## AgNaIn2Te4 (space group I-42m)
DFT (LDA) results
remark: doubtful: the gap is so narrow that the bands may be crossed or inverted
calculated Eg: 0.13 eV

## hexagonal Hf6RhGa2 intermetallic (space group P-62m, hexagonal), on the lattice of Hf6RhSn2
DFT-PBEsol results
calculated Eg: 0.00 eV